Q: What does HSE06 give for orthorhombic cesium cerium copper sulfide CsCeCuS3 (Cmcm, No. 63)?
A: The calculated largest gap near EF is 1.899 eV and the calculated gap between the highest occupied and lowest unoccupied levels is 1.899 eV.

Q: What does r2SCAN give for a neutral lithium-on-silicon antisite defect in tetragonal Ba1 Li2 Si1 Te4 (I-42m, No. 121) (supercell size: 32 atoms) (remark: doubtful: the moment doesn't fit the electron count, so bands are partly filled on this k-mesh)?
A: The total magnetization of the cell is 2.893 Bohr magnetons and the highest spin moment of any atom is 0.286 Bohr magnetons.

Task: estimate the PBEsol result for the (110) surface of Sc2RuCo (Fm-3m) (11.0 Å film).
Answer: density of electronic states g(E) within roughly 0.2 eV on either side of the Fermi level 0.848 states/eV per atom

Task: estimate the HSE06 result for a titanium dopant on a scandium site in cubic intermetallic MgScZrIr (F-43m, No. 216) (doped with 12.5% titanium).
Answer: calculated gap between the highest occupied and lowest unoccupied levels 0.000 eV

Task: estimate the OFR2 result for orthorhombic intermetallic CoPd7Pt (Imm2, No. 44).
Answer: magnetization M 0.48 μB per atom

Task: estimate the HSE06 result for orthorhombic Ge2 Rh5 Si1 (100) (Pbam, No. 55) (film 13.4 angstroms in thickness).
Answer: work function Φ 4.56 eV

Q: What does LDA give for a neutral selenium-on-molybdenum antisite defect (site 2 of 3) in trigonal Mo3 Se7 Ta1 Te1 (P3m1, No. 156) (supercell size: 36 atoms)?
A: The density of electronic states g(E) within roughly 0.4 eV on either side of the Fermi level is 0.342 states/eV per atom.

Q: What does HISS+SOC give for monoclinic As1 Ru1 Sb1 (010) (P2_1/c, No. 14) (film 12.8 angstroms in thickness) (remark: doubtful: it includes the strain energy of another functional's geometry)?
A: The surface formation energy is 1.38 J m⁻².